Computed values

HISS predicts that As on N's site next to interstitial N in wurtzite GaN (P63mc) (net spin 0 μB at charge +1 and 1 μB at charge 0, in a metastable form at charge +1) (remark: the pair isn't bound at some charges) has a configuration-coordinate difference ΔQ between the q = +1 and q = 0 equilibrium geometries of 1.21 amu^½ Å and a largest atomic displacement between the +1 and 0 charge states of 0.06 Å.

HSE06-D3(BJ)//r2SCAN+rVV10 gives the etch step (*Ge)GeBr3 + H2O(g) → *GeH + GeBr3(OH)(g) (H2O breaking the last Ge-Ge back bond) on Ge(111):H (1 H per top Ge) (1.25 nm² cell) (remark: its k-points omit Γ, so the gap may be too wide) a theoretical gap between the highest occupied and lowest unoccupied levels of the thin slab before reaction, including surface states of 1.82 eV, an E_HOMO (slab, before reaction, vs. vacuum) of -5.46 eV, a lowest unoccupied level of the slab relative to the vacuum level before reaction of -3.64 eV, a theoretical gap between the highest occupied and lowest unoccupied levels of the thin slab, surface states included, after the step and loss of any gaseous product of 1.82 eV, a highest occupied energy level of the slab relative to vacuum after the reaction step and removal of any gaseous product of -4.87 eV and an E_LUMO − E_vac of the slab (after the step, any gaseous product desorbed) of -3.05 eV.

HSE06 on r2SCAN+rVV10 geometries predicts that ZrO₂:(Y,Cl) in the polar Pca2₁ phase, 6.25% cation-site Y and 3.12% anion-site Cl (stress-free, one quasi-random Zr30Y2O62Cl2 cell, uniform polarization reversal with the polar and spacer layers swapping roles) (remark: not checked against measurements; the band's highest image may be no saddle; may be too low, as this method's own top may lie elsewhere; another path to the same state is lower) has an energy barrier to polarisation reversal, ΔE_b of 34.0 meV per formula unit.

PBEsol at r2SCAN's lattice predicts that Sr incorporated on the Hf sublattice complexed with N incorporated on the O sublattice in o-hafnium oxide (Pca2₁) (charge +1, at a 3-fold site of O, C1 symmetry) (remark: the structure may be metastable in r2SCAN) has an interatomic distance d_N–O from the defect N, averaged over 2 adjacent O atoms of 1.462 Å.

optB88-vdW on rev-vdW-DF2 geometries gives an ordered monolayer of the thiol C10H5F17S (R-SH → RS* + H*, R = 1H,1H,2H,2H-perfluorodecyl, H* on a surface anion) on adsorbate-free hexagonal-phase La₂O₃(0001) (2.99 molecules per nm², 2 per cell) (remark: not checked against measurements; includes a rearrangement of the surface) a per-molecule reaction energy ΔE_r (from the uncoated surface and gaseous reactant, ΔE_r < 0 favorable) of -2.16 eV.

optB86b-vdW on r2SCAN geometries predicts that vacancy-mediated Rh diffusion in hexagonal Ti₂AlN (P6₃/mmc) (on Al's site, paired with a vacancy of Al) (remark: the same calculation in r2SCAN missed its lab check; diffusion in real samples may be far faster) has an activation energy for diffusion including the vacancy formation energy relative to bulk aluminum of 3.97 eV.

optB88-vdW//rev-vdW-DF2 predicts that Ru(dmpd)2* → Ru(CH₃C(CH₂)CHC(CH₂)CH₂)(dmpd)* + H* on Ru(101̄5) with 5.9 CO nm⁻² preadsorbed (1.69 nm² cell, dmpd: 2,4-dimethylpentadienyl) (remark: the same calculation in rev-vdW-DF2 missed its lab check on clean surfaces' barriers; it binds differently on the clean surface) has a transition-state destabilization relative to the clean surface, both energies referenced to the gas (positive = less stable) of 0.79 eV.

r2SCAN meta-GGA predicts that a Zn atom (with a share of the trapped electrons; neighbours O at 1.98, 2.04 and 2.14 Å; nearest metal Ga at 2.43 Å; 1.54 Å from the defect) at an O vacancy holding one H (charge -1; as H on metal; the missing O was bonded to 1 Ga and 2 Zn; nearest metals Zn at 1.5 Å, Ga at 1.6 Å, Zn at 1.9 Å, Ga at 3.2 Å and Zn at 3.2 Å) in amorphous Ga-Zn mixed oxide with a molar Ga-to-Zn ratio of 1:2 (remark: not checked against measurements; a learned potential made the glass; metals trap two of the electrons, and in HSE06 such forms are almost never as stable as charge +1; without the cell's charged background, about 0.2 eV higher per unit of positive charge; with the core hole its sign may differ) has an initial-state Zn 1s core-level binding energy shift relative to the Zn average in the defect-free film of 0.13 eV and an initial-state Zn 1s core-level binding energy shift relative to the same atom in the defect-free structure of 0.46 eV.

RPBE//rev-vdW-DF2 gives Si₃H₈ on Si-precovered (13.7 nm⁻²), Si-terminated NbSi₂(101̄2) (1.53 nm² cell) (remark: the same calculation in rev-vdW-DF2 missed its lab check on clean surfaces; an adsorbed state may be short-lived; it may split as it lands; the layer has a lower arrangement that the search missed; it binds differently on the clean surface) a ΔE_ads relative to the clean surface (positive = weaker adsorption) of 0.51 eV.

PBE0-D3(BJ)/SMD//B3LYP-D4 gives Si–Si bond rupture in aqueous medium with OH⁻ as the etching species (silicon represented by the cluster SiF₃–SiH(SiH₃)₂) (3 further explicit waters, etchant at 1 mol/L, associative path) (remark: this method missed its lab check; no saddle was found, so a constrained structure stands in for it) a ΔG‡(TS1) vs. separated reactants (Si–O formation + H transfer, 25 °C) of 37.2 kJ/mol.

HSE06-D3(BJ)//r2SCAN+rVV10 gives the etch step *Al + *NH + HF(g) + HF(g) → *Al-F + *NH-H + HF(g) (HF splitting its H-F bond over Al and NH, with a second HF as the proton's relay) on AlN(10-10), with one NH2 on each top Al and one H on each top N (0.93 nm² cell) a theoretical gap between the highest occupied and lowest unoccupied levels of the thin slab before reaction, including surface states of 4.91 eV, an E_HOMO (slab, before reaction, vs. vacuum) of -5.93 eV and a lowest unoccupied level of the slab relative to the vacuum level before reaction of -1.01 eV.

r2SCAN+rVV10//rev-vdW-DF2 gives the reaction SiN(CH3)2* → N(CH3)2* + Si* on Sc/Si-terminated ScSi(010) (axes c < a < b) (remark: not checked against measurements) an energy change of the surface reaction, each species adsorbed on its own of -0.54 eV.